Simulation summary

O_As defect near the interface between Al2O3 and As-terminated In0.5Ga0.5As(001), 4.4 Å into the In0.5Ga0.5As from interface 1, the upper As-terminated (001) face of In0.5Ga0.5As against Al2O3, site bonded to 2 Ga + 2 In by r²SCAN (remark: one site in one model; a metastable level in HSE06; includes a wider rearrangement of the stack; the same calculation in HSE06 missed its lab check) -> transition level above valence band of In0.5Ga0.5As (0/-1) 0.05 eV